compound  symmetry  theory  result
La4FeGa3O12 (lanthanum iron gallium oxide)  P-1, No. 2  r2SCAN+U  effective electron mass m*e (∥ [110]) 5.7 m_0
C7H10OS4Si  P-1  r2SCAN+rVV10  effective electron mass at 13° to the ab-plane normal 1.8 m_0; electron effective mass along an axis tilted 9 degrees from [1−10] 3.4 m_0; electron effective mass along an axis tilted 18 degrees from [110] 6.8 m_0
Li2ScNpF8 (lithium scandium neptunium fluoride)  C2, No. 5  DFT (r2SCAN)  electron m* (∥ b) 11 m_0; electron effective mass along an axis tilted 3 degrees from [10−1] 14 m_0; effective electron mass at 22° to the ab-plane normal 19 m_0
Na2In2B2P4O16(OH)2  P21/c, No. 14  DFT (r2SCAN)  electron effective mass along an axis tilted 5 degrees from [10−1] 0.54 m_0; electron m* (∥ b) 0.63 m_0; electron effective mass at 26° from the normal to the bc plane 0.64 m_0
Cs2BaCu2H6 (cesium barium copper hydride)  C2/m, No. 12  DFT (r2SCAN)  conduction-band effective mass at 9° from the c axis 0.50 m_0; electron m* (∥ b) 0.72 m_0; electron effective mass at 9° from the normal to the bc plane 6.4 m_0
TlScTe2 (thallium scandium telluride)  P63/mmc, No. 194  r2SCAN+rVV10  in-plane (ab) electron effective mass 0.55 m_0; electron effective mass along the c axis 4.2 m_0
titanium(IV) sulphate (Ti(SO4)2)  C2/m, No. 12  r2SCAN+rVV10  conduction-band effective mass at 5° from the c axis 5.3 m_0; electron effective mass at 5° from the normal to the bc plane 25 m_0; electron m* (∥ b) 31 m_0
Na3AgNp3S8 (sodium silver neptunium sulfide)  R-3m, No. 166  DFT (r2SCAN)  in-plane (ab) electron effective mass 11 m_0; electron effective mass along the c axis 33 m_0
Fe10O9F11  Pm, No. 6  r2SCAN+U  conduction-band effective mass at 4° from the c axis 48 m_0
BiHfZrO6 (bismuth hafnium zirconium oxide)  Cmm2, No. 35  DFT (r2SCAN)  electron effective mass along a 0.64 m_0; electron m* (∥ b) 1.0 m_0; electron effective mass along the c axis 3.6 m_0
Tb3CuSnS7 (terbium copper tin sulfide)  P63, No. 173  DFT (r2SCAN)  in-plane (ab) electron effective mass 1.6 m_0; electron effective mass along the c axis 0.39 m_0
Cs2MnCl2F2  I4/mmm, No. 139  r2SCAN+U+rVV10  in-plane (ab) electron effective mass 0.55 m_0; electron effective mass along the c axis 0.39 m_0